Crystal	Space group	Case	Theory	Remark	Result	measured
HfZr3O8	P-4m2, tetragonal	neutral Vac_{Zr} (site 1 of 2), 48-atom cell, from the pure elements	revPBE	doubtful: it includes the strain energy of another functional's geometry	E_f 15.47 eV	-
wurtzite ZnO	P63mc	(10-10) surface, 11.4 Å film	PBE+D3(BJ)	-	CBM depth below vacuum 4.91 eV	electron affinity 4.6 eV (single crystal, (10-10) face, sputtered and annealed, extrapolated to time zero after annealing, ARUPS)
VRe2TaO8	Cmmm, orthorhombic	neutral Va_{Re}, 24-atom cell	PBE	-	electronic density of states near the Fermi level (within about 0.4 eV) 0.389 states/eV per atom; spin polarisation of the electronic states near the Fermi level 19.07 %; total magnetic moment per cell 2.75 μ_B; maximum local spin moment 1.298 μ_B	-
(10-10) wurtzite zinc sulfide surface	-	6.6 Å film	WC	-	CBM depth below vacuum 3.36 eV	ZnS (zincblende, F-43m): electron affinity 3.9 eV
Al2PSb	P-4m2, tetragonal	-	PET-MAD-S 1.6 (machine-learned potential)	-	cell volume per atom 24.7 Å³ per atom	-
(100) zirconia surface	Pca2_1, orthorhombic	13.3 Å film	PBEsol	doubtful: it includes the strain energy of another functional's geometry	surface formation energy 1.45 J m-2	ZrO2 (monoclinic, P21/c): mean surface energy 3.4 J/m² (surface enthalpy, anhydrous surface, averaged over facets, calorimetry on nanoparticles)
gold	-	thin film exposing the (311) face, about 12 Å thick, with Fe for the outermost Au	PBE	-	electronic density of states near the Fermi level (within about 0.2 eV) 0.788 states/eV per atom; spin polarisation of the electronic states near the Fermi level -55.44 %; maximum local spin moment 3.132 μ_B	-
(11-20) Ga2Al3As3Sb2 surface	R3m, rhombohedral	8.3 Å film	PBEsol	-	VBM depth below vacuum 4.99 eV	-